Computed values

SnHfGeSiO8 (#82) (1/1 superlattice) was studied in r2SCAN meta-GGA, where its effective mass of electrons equals 0.38 m_e.

Within DFT-LDA, a free-standing 2D crystal of SbNbC2 (180°-twisted bilayer, Sb-on-Sb stacking) (remark: doubtful) is found to have an E_vac − E_CBM of 5.65 eV.

Within PBE+D3(BJ), a sheet of TiS2 (two layers, parallel, S over a deeper S) is found to have a vacuum work function of 5.82 eV.

ordered Ga0.5Al0.5As (#8) was studied in DFT (PBEsol), where its effective mass of electrons equals 0.07 m_e.

Within PET-OMat-S (machine-learned potential), Pt2SrBaAsP (#164) (2/2 superlattice) is found to have a heat of formation of -1.01 eV atom⁻¹.

TaNbCN (Pmma) (1 + 1 superlattice) was studied in DFT (PBE), where its average nearest-neighbor distance around C (CN = 6) equals 2.224 angstrom.

MoTiGe2 (#187) was studied in r2SCAN meta-GGA, where its volume equals 15.9 Å³ per atom.

Within PBE+D3(BJ), HfCl4 (#13) is found to have a theoretical bandgap of 3.97 eV.